DFT results

Within r²SCAN+U, the Ni2Sc2O7(100) surface (Fd-3m) (outermost layer half a plane of Ni2Sc2, subsurface O) is found to have a shift of the outer Ni atoms toward the vacuum, relative to the slab midplane of 0.41 Å and a shift of the outer Sc atoms toward the vacuum, relative to the slab midplane of -0.18 Å.
Cerium at the hafnium position (Ce_Hf) in HfTiO4 (P-1) was studied in r²SCAN with HSE06 band edges (remark: further charges may be stable), where its FWHM at 300 K of the luminescence from hole capture by a centre of charge -1 equals 0.55 eV.
Within r²SCAN+rVV10, the Cd2ZnTe2Se(110) surface (Cmc21) (outermost layer ZnSe, subsurface CdTe) is found to have a shift of the outer Zn atoms toward the vacuum, relative to the slab midplane of -0.60 Å and a shift of the outer Se atoms toward the vacuum, relative to the slab midplane of 0.09 Å.
Within PBE0, Cl on O's site next to Sc on Zr's site in monoclinic ZrO2 (P21/c) (remark: the host may rearrange around Cl_O–Sc_Zr(+4); the host may rearrange around Cl_O(+3); the host may rearrange around Sc_Zr(+1)) is found to have an E_b for (Cl_O–Sc_Zr)⁺⁴ from Cl_O⁺³ + Sc_Zr⁺¹ (positive = bound) of 1.01 eV.
Antisite tin on the cadmium sublattice (Sn_Cd) in Cs2CdSn3Se8 (P212121) was studied in hybrid DFT (HSE06) (remark: further charges may be stable), where its (+2/0) transition level above the valence band equals 1.35 eV and its (+2/0) transition level below the conduction band equals 0.66 eV.
Within DFT (r2SCAN), the Mg3V2Al18(100) surface (Fd-3m) (outermost layer Mg (out of MgAl4), subsurface 4 Al) is found to have a workfunction of 4.2 eV.
Within r²SCAN with HSE06 band edges, interstitial Li in La2(SeO3)3 (Pnma) (in the growth that favours it most) (remark: further charges may be stable) is found to have a formation energy at the VBM for charge state +1 of -2.13 eV.
Hydrogen at an interstitial site (H_i) in Ba(BF4)2 (C2/m) was studied in r²SCAN with HSE06 band edges, where its (+1/-1) transition level above the valence band equals 6.20 eV and its (+1/-1) transition level below the conduction band equals 4.43 eV.
Ga on As's site next to Sn on Ga's site in zinc-blende GaAs (F-43m) was studied in hybrid DFT (HSE06) (remark: Ga_As–Sn_Ga(0) can rearrange into a lower defect), where its E_b for (Ga_As–Sn_Ga)⁰ from Ga_As⁻¹ + Sn_Ga⁺¹ (positive = bound) equals 0.79 eV.
Within hybrid DFT (HSE06), the indium-tin pair (In_Hf–Sn_Hf) in monoclinic HfO2 is found to have an E_b for Fermi energy at mid-gap (positive = bound) of 0.06 eV, an E_b for Fermi energy at the conduction band edge (positive = bound) of -0.22 eV and an E_b for neutral pair from neutral constituents (positive = bound) of 0.04 eV.
Interstitial H in CdPdF6 (R-3) was studied in r²SCAN with HSE06 band edges, where its no-phonon line energy for hole trapping by the defect in charge state 0 equals 2.45 eV, its E_rel (h⁺ capture at q = 0) equals 1.19 eV, its peak emission energy E_em for hole capture at charge 0 (if radiative) equals 1.26 eV and its FWHM at 300 K of the luminescence from hole capture by a centre of charge 0 equals 0.65 eV.
Aluminum at the zinc position (Al_Zn) in Zn3(AsO4)2 (P21/c) (at (0, 0, 0) on Wyckoff site 2a, growth optimized to form this defect) was studied in r²SCAN with HSE06 band edges (remark: further charges may be stable), where its formation energy at the VBM for charge state +1 equals -2.27 eV and its formation energy at the VBM for charge state -1 equals 5.97 eV.
Within r²SCAN+rVV10, the C16H10AgClN2O4(010) surface (Pc) (outermost layer O, subsurface 2 H (out of C2H2N2), 2 C (out of C2H), ClO (out of C2H2ClO), C2H2O2, C2H2 (out of C2H2ClO), H (out of C2H), H, AgC2, 2 C, C2N2 (out of C2H2N2) and CH2) is found to have a surface energy of 0.3 J/m².
Hydrogen at an interstitial site (H_i) in NdCuS2 (P21/c) was studied in hybrid DFT (HSE06) (remark: 4f levels left out), where its (+1/-1) transition level above the valence band equals 1.21 eV and its (+1/-1) transition level below the conduction band equals 0.85 eV.
As_i diffusion in zinc-blende BN (5+ charge state) was studied in DFT (r2SCAN) (remark: In r2SCAN a form with the displaced host atom further from the guest, or the host further rearranged, lies up to 1.0 eV below the lowest compact form; this method missed its lab check), where its activation energy for 3D migration equals 7.20 eV.
Within r²SCAN+rVV10, the (10-110) surface of Ba2Pt (R-3m) (ending in Ba over Pt) is found to have a workfunction of 2.4 eV.